Crystal & Space group & System & Functional & Remark & Binding energy to the dislocation (positive if they attract, charge +1) [eV] \\
\hline
Si & Fd-3m & Al interstitial at the 30° Shockley partial dislocation, Burgers vector 1/6⟨112⟩, line along ⟨110⟩, glide plane (111), core structure: glide set, with its core atoms paired along the line, one defect per 15.4 Å of line & dielectric-dependent r2SCAN hybrid on r2SCAN geometries & the same calculation in r2SCAN missed its lab check & 1.22 \\